{"formula": "ScHf2P2", "sg": "P4/mbm", "xc": "r2SCAN", "unscreened Drude plasma energy [eV]": 2.23, "minimum unscreened plasma energy over polarizations [eV]": 1.64, "ħω of the lowest plasmon [eV]": 19.13, "solar absorptivity of the opaque material [%]": 49, "daylight transmittance of a 10 nm film [%]": 26, "energy width ΔE of the hyperbolic window [eV]": 0.00}
{"formula": "Pd3ZnIn3", "sg": "R-3m, No. 166", "xc": "r2SCAN", "unscreened Drude plasma energy [eV]": 7.24, "ħω of the lowest plasmon [eV]": 11.62, "−ε1/ε2 at 633 nm": 1.6, "solar absorptivity of the opaque material [%]": 26, "daylight transmittance of a 10 nm film [%]": 51, "energy width ΔE of the hyperbolic window [eV]": 0.00}
{"formula": "Ti4CBi2N", "sg": "P-3m1, No. 164", "xc": "r2SCAN", "unscreened Drude plasma energy [eV]": 4.99, "minimum unscreened plasma energy over polarizations [eV]": 3.31, "ħω of the lowest plasmon [eV]": 15.96, "−ε1/ε2 at 633 nm": 0.16, "solar absorptivity of the opaque material [%]": 40, "daylight transmittance of a 10 nm film [%]": 27}
{"formula": "Sc6Cu5", "sg": "Immm", "xc": "r2SCAN", "unscreened Drude plasma energy [eV]": 3.16, "minimum unscreened plasma energy over polarizations [eV]": 2.09, "ħω of the lowest plasmon [eV]": 12.94, "−ε1/ε2 at 633 nm": 0.39, "solar absorptivity of the opaque material [%]": 41, "daylight transmittance of a 10 nm film [%]": 47}